## 4H-SiC, phosphorus-hydrogen pair (P(Si)–H(i)), 4H polytype, 0 charge state, Si site with 4 C neighbors at 1.89–1.90 Å
r2SCAN results
remark: such values missed their lab check
initial-state C 1s binding-energy shift from the perfect crystal (one atom 1.8 Å from the defect's centre): 0.63 eV
initial-state C 1s binding-energy shift from the perfect crystal (mean over 2 atoms 1.9 Å from the defect's centre): 0.42 eV
initial-state Si 2p binding-energy shift from the perfect crystal (mean over 2 atoms 2.3 Å from the defect's centre): 0.01 eV
initial-state Si 2p binding-energy shift from the perfect crystal (mean over 2 atoms 2.7 Å from the defect's centre): 0.11 eV
initial-state C 1s binding-energy shift from the perfect crystal (one atom 2.8 Å from the defect's centre, the 3rd highest in value of 3 sorts there): -0.15 eV
initial-state C 1s binding-energy shift from the perfect crystal (mean over 2 atoms 2.8 Å from the defect's centre, the 2nd highest in value of 3 sorts there): 0.00 eV